Simulation summary

ordered Si0.125Ge0.875 (Cm)
functional: DFT-LDA
remark: doubtful: it includes the strain energy of another functional's geometry
ΔH_mix from the P63/mmc end members Si and Ge: 6.731 meV per atom

Si3Ge5 (Cm)
functional: PET-OMat-S (machine-learned potential)
ΔH_mix from the P63/mmc end members Si and Ge: 22.97 meV per atom